Calculated properties

rhombohedral KDyS$_2$(10$\bar{1}$1) on orthorhombic Cu$_3$AsS$_4$(110) by r2SCAN+rVV10 with HSE06 band edges (remark: 4f levels left out) -> valence offset (film less substrate) -0.835 eV, conduction offset (film less substrate) 1.36 eV
rhombohedral Ga$_2$O$_3$(0001) on hexagonal BN(0001) by r2SCAN+rVV10 with HSE06 band edges -> valence offset (film less substrate) -0.0544 eV, conduction offset (film less substrate) -0.937 eV
monoclinic As$_2$Se$_3$(010) on orthorhombic SnS(100) by r2SCAN+rVV10 with HSE06 band edges -> valence offset (film less substrate) -0.944 eV, conduction offset (film less substrate) -0.208 eV
tetragonal Cu$_2$ZnGeTe$_4$(001) on cubic SrTiO$_3$(100) by r2SCAN+rVV10 with HSE06 band edges -> valence offset (film less substrate) 1.61 eV, conduction offset (film less substrate) -1.33 eV